* ordered Cd₀.₇₅Hg₀.₂₅Se₀.₂₅S₀.₂₅Te₀.₅ (space group P3m1, no. 156), m/n superlattice, m = 1, n = 1: DFT (r2SCAN) (remark: doubtful: it includes the strain energy of another functional's geometry) formation energy per atom -0.52 eV atom⁻¹
* ordered CuIn₀.₅Ga₀.₅O₂ (space group P3̄m1, no. 164), m/n superlattice, m = 1, n = 1: MACE-MPA-0 (machine-learned potential) bulk modulus B0 129 GPa